[RPBE] C at the asymmetric 22° grain boundary (10 -9 -1 7)/(5 -11 6 7) in hcp Ru, lowest arrangement found, 3.37 solute atoms per nm² (remark: not checked against measurements): E_seg relative to the most stable site in bulk Ru, averaged per solute atom (negative if bound) = -1.40 eV